Simulation summary

MgZn2O3 (P-3m1) by PBE+D4 (remark: without LO-TO splitting) → highest Γ-point phonon frequency 555 1/cm